Calculations on La₂Ni₄GaSi [P-3m1, No. 164] with DFT (r2SCAN) yield a real part of the dielectric constant at a wavelength of 633 nm of -4.0 and an Im(ε) at 633 nm of 15.

Calculations on SrMgAg₂Ge [Imm2, No. 44] with DFT (r2SCAN) yield a ρ × λ (worst axis) of 33.8 ×10⁻¹⁶ Ω m².

With DFT (r2SCAN), we obtain for Sr₃Ru₂Sn₇ [Cmmm, No. 65] a computed bandgap energy of 0.00 eV.

Calculations on PbFCl-type calcium hydride bromide with hybrid DFT (HSE06) yield a computed bandgap energy of 5.19 eV.